DFT results

| formula | space group | system | method | remark | MLIP activation barrier E_a for NH3 dissociation from the gas phase at MLIP-optimized geometries [eV] |
|---|---|---|---|---|---|
| intermetallic MnCo5Al6(100) slab | Cmmm, no. 65 | - | PET-MAD, on structures that it relaxed and DFT didn't | on (100), with the saddle 0.15 eV below the gas | 0.00 |
| scandium zirconium oxide (Sc3ZrO) | P4/mmm, no. 123 | (100) face | PET-MAD, on structures that it relaxed and DFT didn't | on the ScZr side of (100), with the saddle 0.30 eV below the gas | 0.00 |
| InZr3N2 | P63/mmc | (0001) surface | PET-MAD, on structures that it relaxed and DFT didn't | on the Zr side of (0001), with the saddle 0.48 eV below the gas | 0.00 |